First-principles data

GaAl2N2As (P3m1, trigonal), neutral As vacancy defect (site 1 of 2), 48-atom simulation cell, with respect to the elemental phases; HSE (remark: doubtful: it includes the strain energy of another functional's geometry); formation energy -0.5 eV
Ca3Ag2Al7 (R-3m, rhombohedral), neutral Ca vacancy defect (16-fold site), 48-atom simulation cell, with respect to the elemental phases; MACE-MPA-0 (machine-learned potential); formation energy 2.2 eV
PtAg, (110) slab, roughly 8 Å in thickness, a {100} face of the cubic parent, outermost silver substituted with copper; BEEF-vdW; density of states within about 0.2 eV of the Fermi level 0.721 states/eV per atom
In8P3AsSb4 (Pm); HSE; calculated gap between filled and empty levels 0.083 eV
Ba5Zn4Ga (P4/mmm), (110) surface, 8.5 Å film; r²SCAN (remark: doubtful); density of states within about 0.2 eV of the Fermi level 0.857 states/eV per atom
Cd5HgTe6(100) surface (C2, monoclinic), thickness t = 20.7 Å; MACE-MPA-0 (machine-learned potential); surface energy 0.2 J/m²
BaSrZn6In (P3m1, trigonal); HSE; formation energy -0.2 eV per atom
LiAlO2 (I41/amd, tetragonal), substitutional Hg on the Al site, sublattice concentration 1/10; r²SCAN; net spin moment of the cell 1 μB; largest spin moment on one atom 0.223 μB
TiWMoAl9 (Fmm2, orthorhombic), neutral Al vacancy defect (next to 8 Al, 2 Mo and 2 Ti), 36-atom simulation cell, with respect to the elemental phases; GGA-PBEsol; formation energy 1.5 eV
Cs3K2LiBi2 (R-3m, rhombohedral); r²SCAN; volume 44 Å³ per atom
RhCu5 (C2/m), (010) surface, 7.3 Å film; r2SCAN+SOC (remark: doubtful: it includes the strain energy of another functional's geometry); surface energy 1.9 J/m²
Nb2Mn3Al (P63/mmc); GGA-PBEsol; lowest optical phonon at the zone centre (negative if imaginary) 87.76 cm⁻¹